First-principles data

1. CdHg2Te3 [#36]: AK13 hole eff. mass (directional harmonic avg.) 0.164 m0
2. RhBr3 [C2/m], sheet, 2 layers: rVV10 (remark: doubtful) hole eff. mass (directional harmonic avg.) 1.748 m0